First-principles data

formula & system & functional & remark & stepwise reaction energy per added molecule for a coverage increase from 0 to 0.7 molecules/nm² [eV] & stepwise reaction energy per added molecule for a coverage increase from 0.7 to 1.4 molecules/nm² [eV] \\
\hline
methylated amorphous SiO$_{2}$ as a model for SiOCH, with 2.8 Si–CH$_{3}$ nm⁻² and 1.4 OH nm⁻² & inhibitor layer of trichloro(propyl)silane (bound by Si(nPr)Cl3 + H* → SiC3H7Cl2* + HCl), supercell area of 1.45 nm² & HSE06-D3(BJ)//r2SCAN+rVV10 & r2SCAN+rVV10 missed its lab check on layers' densities and losses; another form might fill its gaps; one patch of a glass that a learned potential made; the slab may have a lower form; this layer may not form & -0.80 & 0.57 \\